First-principles data

When WMo3O12 [Pm, #6] is calculated with DFT (LDA), the calculated minimum direct band gap is 2.214 eV.